Simulation summary

Compound & Case & Theory & Remark & Stable charge across the gap of bixbyite In2O3 [e] \\
\hline
an O vacancy with added 2 H near the interface of amorphous Al2O3 on bixbyite In2O3(001) & 0.1 Å into the amorphous Al2O3 from interface 1 & HSE & one site in one model; shallow levels aren't counted; the passivant doesn't stay bonded at the defect; the defect moves or rebonds away from this site; includes a wider rearrangement of the stack & 4 \\